tetragonal Cr$_{3}$P [I$\bar{4}$2m], -2% biaxial strain in the (110) plane; DFT-PBE; unit-cell parameter a: 9.026 Å; lattice constant c: 4.395 Å; mass density: 6.941 g/cm³; avg. NN distance r$_{NN}$: 2.277 Å; minimum distance from Cr to its nearest neighbors: 2.229 Å; maximum first-shell bond length around chromium: 2.958 Å; vs experimental value: unstrained Cr3P (tetragonal, I-4): density 6.1 g/cm³
rhombohedral Ba$_{2}$PCl [R$\bar{3}$m]; DFT-PBEsol; unit-cell parameter a: 4.588 Å; lattice constant c: 22.33 Å; mass density: 4.174 g/cm³; avg. NN distance r$_{NN}$: 3.189 Å; minimum distance from Cl to its nearest neighbors: 3.344 Å; maximum first-shell bond length around chlorine: 3.344 Å; vs experimental value: a = 4.63, c = 22.71 Å (anti-α-NaFeO2 type), density 4.01 g/cm³ (anti-α-NaFeO2 type)
tetragonal SmV$_{4}$P$_{2}$ [P4$_{2}$/mnm]; DFT-PBE; unit-cell parameter a: 7.938 Å; lattice constant c: 3.407 Å
tetragonal hafnium oxide, -1.2% biaxial strain in the (001) plane; DFT-PBEsol; unit-cell parameter a: 3.528 Å; lattice constant c: 5.170 Å; mass density: 10.87 g/cm³; avg. NN distance r$_{NN}$: 2.064 Å; minimum distance from O to its nearest neighbors: 2.064 Å; maximum first-shell bond length around oxygen: 2.585 Å; vs experimental value: unstrained HfO2 (phase not stated): density 10.2 g/cm³